First-principles data

Crystal & Space group & System & Theory & Remark & Energy of formation [eV] \\
\hline
alpha-ScHO2 & Pnma & neutral H vacancy, 32-atom cell, from the pure elements & DFT-LDA & doubtful: it includes the strain energy of another functional's geometry & 3.59 \\